DFT results

Compound  Symmetry  Method  Magnetic moment [μB/atom]
LiSi₂As₃  Cmc2₁  r2SCAN  0.0
ordered Cs₀.₅K₀.₅MgF₃  Pm-3m  r2SCAN  0.0
NaHgP  P6₃/mmc  r2SCAN  0.0
SrCu₂Sn₂  C2/m  r2SCAN  0.0